formula; space group; system; method; result
C4H8Cl2O2Sn; P2_1/c, no. 14; tin-119 Mössbauer spectra; r2SCAN+rVV10; "Sn Mössbauer isomer shift with respect to CaSnO3 or SnO2 1.46 mm/s; Sn quadrupole splitting 4.17 mm/s; zz component of the Sn electric-field-gradient tensor in its principal axis system -48.9 ×10²¹ V/m²; Sn quadrupolar asymmetry parameter η_Q 0.43"
Ni7As2Te; I4/mmm; -; DFT-r2SCAN; "imaginary part of the interband dielectric function at 3 eV 13; imaginary part of the interband dielectric function at 5 eV 6.1"